Computed values

Crystal; Space group; Method; Result
VNi12Sn3; No. 123; r2SCAN meta-GGA; "partial DOS of V 3d states at EF per eV and V atom 0.45; partial DOS of Ni 3d states at EF per eV and Ni atom 0.26; partial DOS of Sn 5s states at EF per eV and Sn atom 0.004; partial DOS of Sn 5p states at EF per eV and Sn atom 0.20"
NaIn5S8; No. 216; r2SCAN meta-GGA; "In–S nearest-neighbor distance 2.54 Å; Na–S nearest-neighbor distance 2.56 Å"
KCdPdCl6; C2; r2SCAN+rVV10; "mean Bader charge on potassium atoms 0.87 e; mean Bader charge on cadmium atoms 1.22 e; mean Bader charge on palladium atoms 0.98 e; mean Bader charge on chlorine atoms -0.51 e"
AgPbPuO5; No. 15; r2SCAN meta-GGA; "electron mass 10° off the [101] direction 3.4 m₀; electron mass 11° off the [10−1] direction 4.9 m₀; electron effective mass me* along the b direction 41 m₀"
K3Sc2TiTe6; No. 12; HSE06 hybrid DFT; calculated energy gap 1.4 eV
Ho6RhBi2; No. 189; r2SCAN+rVV10; "ρλ along the worst axis 64.7 ×10⁻¹⁶ Ω m²; current spin polarisation P 62 %"
Na2AcTcN4; No. 31; r2SCAN meta-GGA; "number of electrons in occupied 6d states per Ac atom 1.4; occupied Ac 6d band centre relative to the VBM -2.32 eV; number of electrons in occupied 5f states per Ac atom 0.4; occupied Ac 5f band centre relative to the VBM -1.77 eV; number of electrons in occupied 4d states per Tc atom 4.6; occupied Tc 4d band centre relative to the VBM -4.04 eV"
MnNi2Ge3; No. 65; r2SCAN meta-GGA; "partial DOS of Mn 3d states at EF per eV and Mn atom 0.56; partial DOS of Ni 3d states at EF per eV and Ni atom 0.64; partial DOS of Ge 4s states at EF per eV and Ge atom 0.068; partial DOS of Ge 4p states at EF per eV and Ge atom 0.34"
Rb4LaAc3S8; R-3m; r2SCAN+rVV10; ΔEf -2.2 eV per atom
Cu2FeO2(BO3); No. 14; r2SCAN+U; "number of electrons in occupied 2p states per O atom 5.1; occupied O 2p band centre relative to the VBM -3.71 eV"
Ba2(O2)F6; No. 2; HSE06 hybrid DFT; calculated energy gap 2.3 eV
BiIn2SnSe4; P2/m; r2SCAN+rVV10; "mean Bi Bader volume 24.8 Å³; mean In Bader volume 22.9 Å³; mean Sn Bader volume 23.5 Å³; mean Se Bader volume 29.9 Å³"